1. reaction Zr(CH3NCH2)(N(CH3)2)* → Zr(N(CH3)2)* + CH3NCH2* on Si-terminated ZrSi2(021) (axes c < a < b): rev-vdW-DF2 (remark: the saddle has no imaginary mode on a rigid slab) length of the breaking Zr-N bond in the transition state 3.03 Å, net atomic Bader charges summed over the adsorbate in the transition state -0.09 e, zero-point energy contribution to the forward activation barrier -0.01 eV